Crystal  Symmetry  Case  Theory  Mean atomic volume [Å3/atom]
monoclinic Li6NBrCl2  C2/m  -  HSE06 hybrid DFT  17.2
tetragonal ZnFe2Ti6  I4/mmm  -  r2SCAN+rVV10  14.6
orthorhombic ZrLu2S4  Cmmm  -  r2SCAN meta-GGA  21.4
monoclinic Li2Co2S3O12  C2  -  r2SCAN+U  13.1
triclinic Ga2BaSiS6  P1  -  DFT (PBE)  23.9
BaZrSe3  P-1  -  r2SCAN+rVV10  29.6
hexagonal Sn3Rh9Lu3Si2  P-62m  -  r2SCAN meta-GGA  16.5
KB2AsO6  P1  no spin  r2SCAN meta-GGA  11.9